DFT results

a (010)-oriented monoclinic ZrTaW2C4 surface (P2_1/m, No. 11) (t_film = 7.8 Å) was studied in optB88-vdW, where its density of states N(E) averaged over approximately EF ± 0.2 eV equals 0.433 states/eV per atom.
Within r²SCAN, a (110)-oriented film of Co2ZnSi (around 11 Å in thickness, indices relative to the ordered structure's axes, outermost Co exchanged for Fe) is found to have a density of states N(E) averaged over approximately EF ± 0.2 eV of 0.414 states/eV per atom, a spin polarization around the Fermi energy of -6.06 % and a largest local magnetic moment (spin contribution) of 2.529 μB.
a (100)-oriented tetragonal Rh3Cu surface (I4/mmm, No. 139) (t_film = 5.6 Å) was studied in HSE03 (remark: doubtful), where its density of states N(E) averaged over approximately EF ± 0.2 eV equals 0.932 states/eV per atom.
Within SOGGA, Co4PdNi (P3m1) is found to have a density of states N(E) averaged over approximately EF ± 0.2 eV of 0.883 states/eV per atom, a spin polarization around the Fermi energy of -61.94 % and a largest local magnetic moment (spin contribution) of 1.738 μB.
Within SCAN+rVV10, tetragonal Hf2NbTe2 (I4/mmm, No. 139) is found to have a density of states N(E) averaged over approximately EF ± 0.2 eV of 0.470 states/eV per atom.
a (001)-oriented orthorhombic Ti5C4O surface (Immm, No. 71) (t_film = 7.6 Å) was studied in r²SCAN, where its density of states N(E) averaged over approximately EF ± 0.2 eV equals 0.236 states/eV per atom.
Within LDA, Pt3In (I4/mmm) is found to have a density of states N(E) averaged over approximately EF ± 0.2 eV of 0.852 states/eV per atom and a mean Fermi speed of 3.433 10⁵ m/s.
Within LDA, Co2NiAl3 (P4/mmm) is found to have a density of states N(E) averaged over approximately EF ± 0.2 eV of 0.608 states/eV per atom.
AuCu3 (I4/mmm) was studied in HSE, where its density of states N(E) averaged over approximately EF ± 0.2 eV equals 0.224 states/eV per atom and its mean Fermi speed equals 13.16 10⁵ m/s.
Within HSE, a (0001)-oriented hexagonal Fe3As surface (P6_3/mmc, No. 194) (t_film = 8.4 Å) is found to have a density of states N(E) averaged over approximately EF ± 0.2 eV of 0.264 states/eV per atom, a spin polarization around the Fermi energy of -14.82 % and a largest local magnetic moment (spin contribution) of 3.239 μB.
a (110)-oriented tetragonal TaPd surface (P4/mmm, No. 123) (t_film = 7.9 Å) was studied in LDA, where its density of states N(E) averaged over approximately EF ± 0.2 eV equals 1.201 states/eV per atom.
Within r²SCAN+SOC, orthorhombic WHg2TlF6 (Immm, No. 71) is found to have a density of states N(E) averaged over approximately EF ± 0.2 eV of 1.077 states/eV per atom.
Sc3Ru2Au (P4/mmm) was studied in optB88-vdW, where its density of states N(E) averaged over approximately EF ± 0.2 eV equals 0.415 states/eV per atom.
Within GGA-PBEsol, a (110)-oriented monoclinic V10Co surface (C2/m, No. 12) (t_film = 7.7 Å) is found to have a density of states N(E) averaged over approximately EF ± 0.2 eV of 1.324 states/eV per atom.
tetragonal Ti2MoGe2 (P4/mbm, No. 127) was studied in SOGGA, where its density of states N(E) averaged over approximately EF ± 0.2 eV equals 0.395 states/eV per atom.
Within HISS, a (110)-oriented orthorhombic Pd5Sn2 surface (Ibam, No. 72) (t_film = 11.5 Å) is found to have a density of states N(E) averaged over approximately EF ± 0.2 eV of 0.324 states/eV per atom.
Within GGA-PBEsol, a (11-20)-oriented hexagonal Ru3Ni surface (P-6m2, No. 187) (t_film = 8.0 Å) is found to have a density of states N(E) averaged over approximately EF ± 0.2 eV of 1.435 states/eV per atom.
The (010) surface of In2Au2Sn (P21/m) (9.4 Å film) was studied in r²SCAN+SOC (remark: doubtful), where its density of states N(E) averaged over approximately EF ± 0.2 eV equals 0.468 states/eV per atom.
hexagonal tantalum digermanide (P6_222, No. 180) was studied in r²SCAN, where its density of states N(E) averaged over approximately EF ± 0.2 eV equals 0.342 states/eV per atom.
a (100)-oriented tetragonal TiPd2Sn surface (I4/mmm, No. 139) (t_film = 8.5 Å) was studied in r²SCAN+D3(BJ)-ATM, where its density of states N(E) averaged over approximately EF ± 0.2 eV equals 0.975 states/eV per atom.
Within HSE, a (11-20)-oriented rhombohedral CaZn surface (R-3m, No. 166) (t_film = 8.7 Å) is found to have a density of states N(E) averaged over approximately EF ± 0.2 eV of 0.723 states/eV per atom.
a (100)-oriented tetragonal Mg4Ag3 surface (I4/mmm, No. 139) (t_film = 5.0 Å) was studied in HISS (remark: doubtful), where its density of states N(E) averaged over approximately EF ± 0.2 eV equals 0.305 states/eV per atom.
A (100)-oriented film of NbPd8 (~8 Å thick ({110} of the parent cubic lattice), outermost Pd replaced by Ni) was studied in HSE, where its density of states N(E) averaged over approximately EF ± 0.2 eV equals 0.291 states/eV per atom, its spin polarization around the Fermi energy equals 6.39 % and its largest local magnetic moment (spin contribution) equals 1.354 μB.
Within HSE, a (001)-oriented film of HfIn2 (≈13 Å thick, In → Ga substitution at the outermost In sites) is found to have a density of states N(E) averaged over approximately EF ± 0.2 eV of 0.324 states/eV per atom.